First-principles data

ωB97X-D3(BJ) run on intermediate of the gas-phase oxidative addition Ru(Me-amd)2(CO) + HI → RuH(Me-amd)2I(CO), singlet, with both the old and the new bonds; Me-amd: N,N'-dimethylacetamidinate finished: entropy at 298 K and 1 bar relative to the separated reactants = -165.6 J/(mol K), total Hirshfeld charge on the first reactant's atoms = 0.24 e
ωB97X-D3(BJ) run on product complex of the gas-phase abstraction MoH2(EtCp)2 + H → MoH(EtCp)2 + H2, S = 1/2 finished: entropy at 298 K and 1 bar relative to the separated reactants = -55.9 J/(mol K), total Hirshfeld charge on the first reactant's atoms = -0.01 e, net spin population on the first reactant's atoms = 0.99
ωB97X-D3(BJ) run on reactant complex of the gas-phase ligand exchange Al(CH3)2Cl + Si(CH3)3(N(CH3)2) → Al(N(CH3)2)(CH3)2 + SiCl(CH3)3, S = 0 finished: entropy at 298 K and 1 bar relative to the separated reactants = -217.4 J/(mol K), total Hirshfeld charge on the first reactant's atoms = -0.32 e
ωB97X-D3(BJ) run on pre-reaction complex of the gas-phase insertion CuCl + SiHCl → Cu(SiHCl2), S = 0 finished: entropy at 298 K and 1 bar relative to the separated reactants = -142.4 J/(mol K), total Hirshfeld charge on the first reactant's atoms = -0.18 e
ωB97X-D3(BJ) run on the reactant complex of the gas-phase ligand exchange SiH3N(CH3)2 + In(CH3)3 → SiH2(CH3)(N(CH3)2) + InH(CH3)2, singlet finished: entropy at 298 K and 1 bar relative to the separated reactants = -191.2 J/(mol K), N-In distance (additional bond between the two reactants) = 2.42 Å, N-In Mayer bond order (additional bond between the two reactants) = 0.19, total Hirshfeld charge on the first reactant's atoms = 0.22 e
ωB97X-D3(BJ) run on intermediate in the gas-phase ligand-exchange reaction IrCl(CO)3 + SiH(CH3)3 → IrH(CO)3 + SiCl(CH3)3, S = 0, has the new Ir–H bond and the Ir–Cl bond to be cleaved, lacks the other reacting bonds finished: entropy at 298 K and 1 bar relative to the separated reactants = -175.7 J/(mol K), Ir-Si distance (additional bond between the two reactants) = 2.44 Å, Ir-Si Mayer bond order (additional bond between the two reactants) = 0.67, total Hirshfeld charge on the first reactant's atoms = 0.07 e